First-principles data

We ran hybrid DFT (HSE06) on a pair made of Ga incorporated on the Al sublattice and Y incorporated on the Al sublattice in wurtzite AlN (P63mc, hexagonal) (charge state +1, total spin 1/2, approximate point group C1) and found that its net spin on all the Al atoms is 0.00 electrons, its net spin on all the Ga atoms is -0.01 electrons, its net spin on all the N atoms is 0.96 electrons and its net spin on all the Y atoms is 0.05 electrons.